Computed values

| Formula | Symmetry | System | Method | Remark | Static ε_r | experiment |
|---|---|---|---|---|---|---|
| orthorhombic InGaS₂ | Pmn2₁ | on the lattice of InGaSe2 | DFT (PBEsol) | - | 17.1 | - |
| 4H-ZnS | P63mc | - | DFT (PBE) | - | 9.3 | ZnS (zincblende, F-43m): static permittivity = 8.5 |
| cubic titanium orthosilicate | F-43m | - | DFT (PBEsol) | - | 4.9 | Ti0.5Si0.5O2 (alloy): static permittivity = 23 (sol-gel film calcined at 600 C, 0.5 kHz to 13 MHz, approximate) |
| cubic perovskite barium zirconate | - | at 4.5 GPa | DFT-LDA | - | 53.1 | BaZrO3 (Pm-3m) at ambient pressure: static permittivity = 43 (ceramic, at 1 MHz) |
| trigonal Mg₂ZnO₃ | P-3m1 | - | DFT (r2SCAN) | - | 13.5 | - |
| 4H-silicon carbide | P6₃mc | -1.6% biaxial strain in the (0001) plane | DFT (PBEsol) | - | 10.5 | unstrained SiC (4H, P63mc): static permittivity = 9.66 (300 K) |
| K4CdP2 | R-3m | - | DFT-LDA | doubtful | 8.1 | - |
| tetragonal Li₂CdSiTe₄ | I-4 | - | DFT (PBE) | - | 9.6 | - |
| wurtzite MgTe | P63mc | - | DFT (PBE) | - | 8.0 | static permittivity = 6.1 (β, wurtzite) |
| cubic cesium hexafluorostannate | Fm-3m | - | r²SCAN+D3(BJ)-ATM | - | 5.4 | - |
| trigonal ZrSnS₄ | P-3m1 | - | PBE+D3(BJ) | - | 25.5 | - |
| cubic SiGe₃C₄ | P-43m | - | DFT (PBEsol) | - | 10.9 | - |
| GaAlP2 | P3m1 | -1.5% uniaxial strain along [0001] | DFT-LDA | - | 11.4 | - |
| anatase TiO2 | I41/amd | +2% biaxial strain in the (001) plane | DFT (PBEsol) | doubtful | 84.7 | unstrained TiO2 (anatase, I41/amd): static permittivity = 31 |
| rhombohedral CdZn₃S₃Se | R3m | +3% biaxial strain in the (0001) plane, other dimensions held | DFT (PBEsol) | doubtful | 10.7 | - |
| B3P2As | P3m1 | - | DFT (PBEsol) | - | 9.6 | - |
| tetragonal LuBi₂O₄Cl | P4/mmm | -1% biaxial strain in the (001) plane | DFT (PBE) | - | 24.4 | - |
| rhombohedral InGa₂AlO₆ | R3 | - | DFT (PBEsol) | - | 14.0 | - |
| wurtzite boron nitride | - | -1.2% uniaxial strain along [1-100] | DFT (PBE) | - | 6.8 | unstrained BN (phase not stated): static permittivity = 7.1 |
| AgAlS2 | P3m1 | - | DFT (PBEsol) | - | 19.6 | - |
| beta-Si3N4 | P63/m | - | DFT (PBEsol) | - | 8.2 | static permittivity = 7.9 (β, ceramic, 298 K) |
| Cs2SnBr4Cl2 | I4/mmm | - | DFT (PBEsol) | - | 6.8 | - |
| tetragonal Ba₂ZrTiO₆ | P4mm | on the lattice of Pb2ZrTiO6 | DFT (PBE) | - | 37.4 | - |
| cubic hafnium(IV) nitride | I-43d | - | DFT (PBEsol) | - | 13.8 | Hf3N4 (amorphous): static permittivity = 30 (film, grown by atomic layer deposition) |
| wurtzite ZnSe | P63mc | - | DFT (PBEsol) | doubtful | 10.0 | ZnSe (F-43m): static permittivity = 9.2 (300 K) |
| tetragonal Li₂HgSiTe₄ | I-42m | - | DFT (PBEsol) | doubtful | 13.0 | - |
| trigonal AlGaN₂ | P3m1 | - | DFT (PBE) | - | 9.7 | - |
| orthorhombic bismuth oxybromide | Pnma | +1.5% biaxial strain in the (001) plane | DFT (r2SCAN) | - | 28.2 | - |
| sphalerite-type cadmium telluride | - | - | DFT (PBEsol) | doubtful | 12.2 | static permittivity = 10.2 (zincblende, 300 K) |
| rhombohedral sodium bismuth sulfide | R-3m | -1.6% biaxial strain in the (0001) plane | DFT (PBEsol) | - | 33.9 | - |
| trigonal MgB₂F₈ | P-3m1 | - | PBE+D3(BJ) | - | 3.6 | - |
| InAlN2 | P3m1 | - | DFT (PBEsol) | doubtful | 11.0 | - |